Calculated properties

Crystal & Space group & Case & Method & Remark & Result \\
\hline
Ti(CH3CH(CH3)O)3(NH2) adsorbed on N/Ti-terminated TiN(100) & - & - & r²SCAN+rVV10//rev-vdW-DF2 & the same calculation in rev-vdW-DF2 missed its lab check & ΔE$_{form}$, energy zero set by solid Ti and CH$_4$, H$_2$O, NH$_3$ and H$_2$ gases -1.19 eV \\
oxygen-deficient antipolar Pbca Hf$_{0.5}$Zr$_{0.5}$O$_2$ with cation fractions of 6.25% Gd and 6.25% Ga compensated by vacancies at 3.12% of the oxygen positions & - & zero stress, one Hf$_{14}$Zr$_{14}$Gd$_2$Ga$_2$O$_{62}$ special quasirandom structure (SQS) & HSE06 on r²SCAN+rVV10 geometries & not checked against measurements & energy relative to the polar orthorhombic Pca2_1 phase 5.0 meV per formula unit \\
hafnium silicon telluride (HfSiTe) & P4/nmm & after r2SCAN structural relaxation & LAK + Boltzmann transport with a constant mean free path & the same calculation in r2SCAN missed its lab check; without dispersion, so weakly bound layers or chains may lie too far apart; so anisotropic that a polycrystal's value can lie far from the mean & ordinary low-field Hall coefficient R$_H$ for B ∥ a at 295 K (negative for electrons) -9.10 ×10⁻¹⁰ m³/C; ordinary part of the weak-field Hall coefficient at 295 K for H//c (R$_H$ < 0 if electron-like) 0.512 ×10⁻¹⁰ m³/C; low-field ordinary Hall constant at 295 K, averaged over field directions (positive if hole-like) -5.90 ×10⁻¹⁰ m³/C \\
gas-phase protolytic ligand exchange between IrF$_6$ and (CH$_3$)$_3$CNH$_2$ forming Ir((CH$_3$)$_3$CNH)F$_5$ and HF & - & - & ωB97X-D3(BJ) & - & length of the reacting Ir–F bond in the first reactant 1.83 Å; MBO of the reacting Ir–F bond in reactant 1 0.96; net charge on the Ir atom in reactant 1 by Hirshfeld partitioning 0.87 e; reacting H-N bond distance in reactant 2 1.02 Å; second-reactant Mayer bond order for the H–N bond that undergoes reaction 0.99 \\
added oxygen atom in amorphous W$_4$N & - & in one cell, at the highest saddle of the easiest endless path, with nearby atoms W 2.00, W 2.00, W 2.10, W 2.11 Å away, without zero-point energy & r2SCAN meta-GGA & not checked against measurements; the glass itself settled at a site, which makes this unsure; a most stable site has a host atom moved to another place, and a lower one may have been missed; for H in metallic glasses such barriers are mostly above the measured ones; a learned potential made the glass & diffusivity activation energy (E$_a$) 2.21 eV \\
wurtzite gallium mononitride & P6$_3$mc & iron–hydrogen complex (Fe$_{\mathrm{Ga}}$–H$_{\mathrm{i}}$), charge 0, spin 2, about Cs symmetry, nucleus: Ga with 4 N at 1.92 to 1.96 Å, 3.25 Å from the atom with the most spin, mean of 2 alike & HSE06 hybrid DFT & the isotropic part lacks core polarization & smallest-magnitude principal value of the ⁶⁹Ga hyperfine tensor 14.4 MHz; intermediate-magnitude principal value of the ⁶⁹Ga hyperfine tensor 15.0 MHz; ⁶⁹Ga principal hyperfine coupling constant (largest in magnitude) 18.2 MHz \\
ruthenium monosilicide (RuSi) & Pm$\bar{3}$m & - & PBEsol on rescaled r²SCAN geometries & not checked against measurements & area-normalized bulk ballistic conductance G$_{bal}$/A along [10$\bar{1}$] at room temperature 0.451 ×10¹⁵ S/m² \\
α-cristobalite SiO$_2$(101) surface with 4.9 single silanol groups per nm² & - & Mo atom (in CHCl3MoO2; bonded to 2 O and 3 Cl, and to O of the surface) of the adsorbed product of the step O-MoCl4* + HCOOH → O-MoCl3(O2CH)* + HCl (earlier: MoCl5 binds at O-H and loses Cl as HCl), areal coverage of 0.61 per square nanometer & HSE06 ΔSCF on r²SCAN+rVV10 geometries & its lab check passed, but had no case like this; its calibration, in a metal, may not carry over; the product may have lower forms; less sure, as electrons probably drifted into a level that the hole pulls down; about the mean of a spin-split line; functionals disagree widely; less sure for a transition metal in a compound & Mo 3d5/2 core-level binding energy (CLBE, from the surface's pre-adsorption vacuum level, aligned to one measured peak) 239.52 eV \\
gas-phase reaction GaCl2(NEtMe) → GaCl(NEtMe) + Cl & - & - & r²SCAN-D4//PBE0-D3(BJ) & not checked against measurements & bond dissociation energy at 298 K (as an enthalpy) 414.9 kJ/mol \\
CSi$_3$Y$_5$ & P6$_3$/mcm & after r2SCAN structural relaxation & LAK + Boltzmann transport with a constant mean free path & not checked against measurements & three-axis-averaged transverse orbital Δρ/ρ(0) at Bℓ = 100 T nm (ℓ the mean free path) 2.7 %; three-axis-averaged transverse orbital Δρ/ρ(0) at Bℓ = 1000 T nm (ℓ the mean free path) 65 %; orbital contribution to the longitudinal magnetoresistance at Bλ = 100 T nm, averaged over x, y and z 1.4 %; orbital contribution to the longitudinal magnetoresistance at Bλ = 1000 T nm, averaged over x, y and z 25 % \\
molybdenum monophosphide (MoP) & P$\bar{6}$m2 & unsupported (0001) film with a thickness of 1.11 nm, made, 7-atomic-layer slab, Mo termination on both surfaces, ordered F overlayer adsorbed on the upper one at a coverage of 5.5 atoms/nm², 300 K, current ∥ [11$\bar{2}$0] & r2SCAN meta-GGA & not checked against measurements; magnetic here, unlike the bulk, perhaps spuriously; functionals differ widely on its moments & Sharvin conductance per unit width 6.51 G₀/nm; ballistic conductance per unit cross-sectional area 0.453 ×10¹⁵ S/m²; conductance per unit cross section relative to bulk in the ballistic limit 0.756; σ/σ$_{bulk}$ (same constant τ) 0.328; majority-spin ballistic conductance fraction G$_{maj}$/(G$_{maj}$ + G$_{min}$) 52 %; ballistic conductance normalized to the clean-film value in the same crystallographic direction 0.803 \\
scandium trialuminide (Al$_3$Sc) & Pm$\bar{3}$m & unsupported (111) film with a thickness of 2.36 nm, made, 10-atomic-layer-thick film & RPBE on rescaled r²SCAN geometries & this method missed its lab check on elements' work functions & work function 4.20 eV \\
amorphous In-Ga-Zn-O (In:Ga:Zn = 5:1:6) & - & In atom (with a share of the trapped electrons; neighbours O at 2.14, 2.27, 2.34 and 2.42 Å; nearest metal Zn at 2.84 Å; 1.57 Å from the defect) at an O vacancy holding one H (charge -1; as H on metal; the missing O was bonded to 2 In and 2 Zn; nearest metals In at 1.6 Å, In at 1.9 Å, In at 2.5 Å, Zn at 2.5 Å and Zn at 2.8 Å) & HSE06 ΔSCF on r²SCAN geometries & not checked against measurements; a learned potential made the glass; it may ionize in a larger cell; metals trap two of the electrons, and in HSE06 such forms are almost never as stable as charge +1; includes a lasting rearrangement of the glass; without the cell's charged background, about 0.2 eV higher per unit of positive charge & indium 3d core-level binding energy minus its mean value in the film without defects -0.10 eV \\
the aqueous cleavage of the Ti-O bond of Ti(OH)3-OTi(OH)3 (a cluster model of TiO2) by water & - & 3 further explicit waters, in pure water, hydrolysis & r²SCAN-D4/SMD//B3LYP-D4 & this method missed its lab check; the metal has fewer neighbors than in many solids, so may react far more easily than its film; the metal may hold too few waters; ωB97M-V's barriers on metals are below measured ones; forms with a further bridge, which can be much lower, were left out & maximum Gibbs energy rise from the reactants or any minimum to a later transition state at 25 °C 45.5 kJ/mol; log10 of the Eyring rate constant per bond (s⁻¹) in pure water at 25 °C 4.8 \\
loss of one Ni atom from Ni(NH$_3$) to give NH$_3$ in the gas phase & - & - & PBE0-D3(BJ)//ωB97X-D3(BJ) & not checked against measurements; a ground state's spin is unsure & dissociation energy at 0 K 0.68 eV \\
reaction Al(CH3)3* → Al(CH3)2* + CH3* on Al/Ni-terminated NiAl(110) precovered with 3.2 CH2CHCH2 per nm² & - & slab cell with a surface area of 0.94 nm² & RPBE//rev-vdW-DF2 & the saddle has no imaginary mode on a rigid slab; the reactant is unbound in this method, so this means little & activation energy from the adsorbed reactant 0.54 eV \\
HfO2 & P21/c & baddeleyite structure, axes a < b < c, β = 100°, in tension along [001], other stresses relaxed & r2SCAN meta-GGA & - & smallest Christoffel matrix eigenvalue ρv² over all directions at 7.2% tensile strain 22.8 GPa \\
H-transfer step from adsorbed CCOH to the Ru(10$\bar{1}$5) surface, CCOH* → CCO* + H* & - & - & harmonic transition-state theory on RPBE//rev-vdW-DF2 & - & log10 k$_{fwd}$ (s⁻¹) at 200 °C 1.3; log10 k$_{fwd}$ (s⁻¹) at 300 °C 3.3; log10 k$_{fwd}$ (s⁻¹) at 400 °C 4.7; 300 °C reverse rate constant per site at unit coverages, log10(k/s⁻¹) -0.1 \\
wurtzite AlN & - & Bi on Al's site, with the pure elements as reservoirs & HSE06 hybrid DFT & not checked against measurements & ΔH$_f$ (E$_F$ = E$_{VBM}$ + E$_g$/2) 7.77 eV; favoured charge state with the Fermi energy at the middle of the band gap 0.00 e; ΔE$_f$(q = +2) with the Fermi energy at the VBM 3.20 eV; ΔE$_f$(q = +1) with the Fermi energy at the VBM 5.15 eV; ΔE$_f$(q = 0) with the Fermi energy at the VBM 7.77 eV; ΔE$_f$(q = -1) with the Fermi energy at the VBM 12.57 eV \\
intermediate in the aqueous cleavage of the Ge-H bond of GeH(GeH3)F-H (a cluster model of germanium) by F⁻ & - & 3 further explicit waters, etchant at 1 mol/L, associative path; at this point: adduct & ωB97M-V/SMD//B3LYP-D4 & - & Ge-H Wiberg bond order (bond to the leaving group) 0.94; central Ge atomic charge (IAO) 0.75 e; IAO partial charge of the leaving hydrogen atom -0.11 e \\
amorphous In-Ga-Zn-O (In:Ga:Zn = 2:1:1) & - & Zn atom (bonded to 4 O; 3.27 Å from the defect) at interstitial H (charge -1; as a hydroxyl; nearest metals Ga at 2.4 Å, In at 2.7 Å, In at 2.9 Å, Zn at 2.9 Å and In at 3.1 Å) & LAK on r²SCAN geometries & such values missed their lab check; a learned potential made the glass; the structure isn't a minimum in HSE06; it may ionize in a larger cell; metals trap two of the electrons, and in HSE06 such forms are almost never as stable as charge +1; includes a lasting rearrangement of the glass & ⁶⁷Zn NMR quadrupolar coupling parameter C_Q 25.2 MHz \\
180° domain wall parallel to (10$\bar{1}$0) in ZnO (wurtzite, P6_3mc) & - & (10-10) inversion domain boundary, IDB* structure, ε$_{xx}$ = ε$_{yy}$ = -1% with z ∥ c & r²SCAN+rVV10 & - & mean Zn bond length in the bulk-like region of a domain 1.960 Å; mean bond length d$_{av}$ of Zn in the domain-wall layer 1.958 Å; d$_{mean}$(Zn) at the domain-wall-motion transition state 1.951 Å \\
phosphorus–rubidium neutral-atom pair in isolation & - & lowest-energy electronic solution found, vs. two non-interacting atoms & scalar-relativistic Hartree-Fock & not checked against measurements & pair potential V(r) at r = 0.2 Å 10377.1 eV; pair potential V(r) at r = 0.25 Å 6394.4 eV; pair potential V(r) at r = 0.3 Å 4162.2 eV; pair potential V(r) at r = 0.35 Å 2858.9 eV; pair potential V(r) at r = 0.4 Å 2058.9 eV; pair potential V(r) at r = 0.45 Å 1530.4 eV \\
chromium–germanium neutral-atom pair in isolation & - & lowest-energy electronic solution found, vs. two non-interacting atoms & scalar-relativistic r²SCAN & not checked against measurements & pair potential V(r) at r = 0.25 Å 8208.9 eV; pair potential V(r) at r = 0.3 Å 5330.2 eV; pair potential V(r) at r = 0.35 Å 3664.9 eV; pair potential V(r) at r = 0.4 Å 2556.8 eV; pair potential V(r) at r = 0.45 Å 1765.8 eV; pair potential V(r) at r = 0.5 Å 1250.5 eV \\
clean Ge(001)-(2×1) surface & - & band of the antisymmetric Si-H stretch of SiH2 bonded to Ge and Si (one mode per cell) at the reacting site after the step Si2H6(g) → Si2H5* + H* (at neighbouring atoms of two dimers in one row (bare Ge and bare Ge)), 2.6 nm² per periodic cell & r²SCAN+rVV10 & not checked against measurements; this method's intensities are noisy on Si and Ge, and weak ones by twofold or more; the product may have lower forms & I$_{IR}$ per cell (E ⊥ surface) 0.0 km/mol \\
NH(ads) on Ir(111) & - & - & optB88-vdW//rev-vdW-DF2 & the same calculation in rev-vdW-DF2 missed its lab check & E$_{form}$ using NH$_3$ gas and H$_2$ gas as references -0.19 eV \\
Al2O3 & - & recoiling Al atom, corundum structure, bonded to 6 O, 190-atom cell at 0 K, kicked about 3° off [10-10], 37° from pointing at a bonded neighbour, on a line that passes 0.6 Å from the Al atom 2.7 Å ahead & r²SCAN molecular dynamics & this method missed its lab check in oxides; from the kinematics of one head-on collision with a free atom & minimum xenon ion kinetic energy to reach the recoil threshold for any stable defect 150 eV; threshold electron energy for any lasting knock-on damage 641 keV \\
perovskite BaTiO3 & - & (001) film clamped to the lattice of SrRuO3, space group P4mm, pseudocubic axes a ≤ b, single domain at 0 K and fixed strain & DFT (PBEsol) & the same calculation in r2SCAN+rVV10 missed its lab check; the cell is polar, so this may be a frozen ferroelectric's response & average static permittivity ⟨ε$_s$⟩ 119; total (electronic + ionic) out-of-plane dielectric constant 22.7; ε$_a$(0) 167; b-axis static k value 167; ε$_c$(0) 22.7 \\
the gas-phase ion-pair formation e⁻ + Si(NEt2)(OMe)2 → Si(OMe)2⁺ + NEt2⁻ + e⁻ & - & - & ωB97M-V//ωB97X-D3(BJ) & not checked against measurements & thermochemical threshold E$_{th}$(0 K) 9.67 eV \\
interstitial ruthenium impurity in amorphous hydrogenated silicon-rich nitride (SiN:H, 13% H) & - & midgap Fermi level & r2SCAN meta-GGA & not checked against measurements; the glass is a bond-switching model & most stable charge state 0.00 e \\
rutile TiO2 with 2 In for Ti and 1 O vacancy in 8 formula units & - & lowest arrangement found, stress-free, space group Imm2, the ideal rutile cell's axes a ≤ b & r²SCAN+rVV10 & not checked against measurements & cell parameter a 4.675 Å; length of lattice vector b 4.675 Å; lattice parameter c 3.084 Å; cell volume per formula unit 33.63 Å3; maximum deviation of the cell angles from 90° 3.9 deg \\
β-gallium sesquioxide & - & gallium vacancy (VGa), charge -2, spin 1/2, on the Ga site with 4 O at a mean 1.84 Å, about Cs symmetry, nucleus: Ga with 4 O at 1.83 to 1.87 Å, 4.29 Å from the atom with the most spin & r²SCAN on HSE06 geometries & the state is in doubt; the isotropic part lacks core polarization; in a test radical the isotropic part was over 25% off the all-electron value & gallium-69 contact hyperfine constant -5.84 MHz; ⁶⁹Ga anisotropic hyperfine parameter b (A∥ = a + 2b) 0.42 MHz \\